Simulation summary

We ran r2SCAN on LaPtBN [P4/nmm] and found that its E_form is -1.2 eV/atom. When C₇H₉N₃O₄ [P-1, triclinic] is calculated with r2SCAN+rVV10, the E_form is -0.3 eV/atom. When Sn₇SBr₁₂ [R-3, rhombohedral] is calculated with r2SCAN+rVV10, the E_form is -0.7 eV/atom. When Ca4LaS5 [I4/mmm] is calculated with r2SCAN, the E_form is -2.4 eV/atom. When Ti₈PtCu₃ [P4/mmm, tetragonal] is calculated with r2SCAN, the E_form is -0.3 eV/atom. When HfCoCu [Cmcm] is calculated with r2SCAN, the E_form is -0.2 eV/atom. We ran r2SCAN+U on Mn3O2(BO3) [P2/m] and found that its E_form is -2.2 eV/atom. When MgAg₅Al₂ [I4/mmm, tetragonal] is calculated with r2SCAN, the E_form is -0.1 eV/atom. When Rb₃VCl₆ [C2/c, monoclinic] is calculated with r2SCAN+U+rVV10, the E_form is -2.0 eV/atom. We ran r2SCAN on MoFeRh₂ [I4/mmm, tetragonal] and found that its E_form is -0.2 eV/atom. When Ni₉Zn₂Ga [P4/mmm, tetragonal] is calculated with r2SCAN, the E_form is -0.2 eV/atom. When YAu₂Ga₄ [Pnma, orthorhombic] is calculated with r2SCAN, the E_form is -0.5 eV/atom.